Computed values

At the r2SCAN level, Cu6Cs2S2TeSe (space group Cm, monoclinic) shows a mean interatomic distance between selenium and its 3 nearest neighbouring atoms of 2.290 Å and a mean interatomic distance between tellurium and its 3 nearest neighbouring atoms of 2.458 Å.
According to PBEsol+DMFT, Cu3Ni2Pt(0001) (space group R-3m, rhombohedral) (12.5 Å thin film) has a largest local d moment surviving at long times in the paramagnet of 0.671 Bohr magnetons, a largest instantaneous d-shell moment m_inst of 1.023 Bohr magnetons and a quasiparticle mass enhancement of 2.097.
At the PBEsol level, a neutral Ti-on-Zr antisite in a sheet of Zr2TiSe6 (36-atom cell, from the pure elements) shows a defect formation enthalpy ΔH_f of 0.67 eV.
At the HSE06 level, Cl substituting for F in KBrF4 (space group I4/mcm) (1 in 16) shows a computed max. energy gap near E_F of 4.809 eV and a computed electronic gap between occupied and empty levels of 4.809 eV.
At the PBEsol level, the (010) surface of Pb2FeBiO6 (space group C2/m) (5.7 Å film) (remark: not the ground state) shows a magnetic moment of 0.30 μ_B/atom.
At the MACE-MPA-0 (machine-learned potential) level, CuCoCl3I (space group P1) shows an incompressibility of 6 GPa.
According to LDA, a neutral Cl vacancy in cubic perovskite TlMnCl3 (space group Pm-3m) (30-atom cell) (remark: doubtful) has a cell spin magnetic moment of 0.071 Bohr magnetons and a largest local magnetic moment (spin contribution) of 4.401 Bohr magnetons.
According to r2SCAN, SnSi7C2 (space group Cm, monoclinic) has a mean atomic volume of 17.3 Å^3/atom.
According to PBEsol, the point defect V(K)^× (site 1 of 2) in BiNb2K3O9 (space group P-3m1, trigonal) (30-atom simulation cell, with respect to the elemental phases) (remark: doubtful) has a defect formation enthalpy ΔH_f of 4.62 eV.
According to PBEsol+DMFT, ZnCoSrP(101) (space group P4/nmm, tetragonal) (3.5 Å thin film) has a largest local d moment surviving at long times in the paramagnet of 0.275 Bohr magnetons, a largest instantaneous d-shell moment m_inst of 1.348 Bohr magnetons and a quasiparticle mass enhancement of 1.220.
According to HSE06, Zn4Cu2Mg(0001) (space group R-3m, rhombohedral) (6.2 Å thin film) has a computed VBM–CBM gap of 0.00 eV.
According to HSE06, the point defect In(Sc)^× (site 3 of 6) in InSc6YN8 (space group R3m, rhombohedral) (48-atom simulation cell, with respect to the elemental phases) (remark: doubtful: it includes the strain energy of another functional's geometry) has a defect formation enthalpy ΔH_f of 4.87 eV.
At the MVS level, an atomically thin sheet of ZrHfSe2Te2 (space group Pm, monoclinic) (4L) shows an electron affinity (EA) of 5.12 eV.
At the WC level, Al2Ga3PAs4(010) (space group Cm, monoclinic) (6.0 Å thin film) (remark: doubtful: it includes the strain energy of another functional's geometry) shows a specific surface energy of 0.85 J/m^2.
At the vdW-DF2 level, the point defect Au(Cu) in Al5CuTa2 (space group P4/mmm, tetragonal) (sublattice concentration 1/4) (remark: doubtful: it includes the strain energy of another functional's geometry) shows a substitution energy E_sub of 0.55 eV.
At the r2SCAN level, a thin (110)-oriented layer of Ni3Sr2 (roughly 9 Å in thickness, outermost Sr sites occupied by Ca) shows an electron work function of 3.14 eV.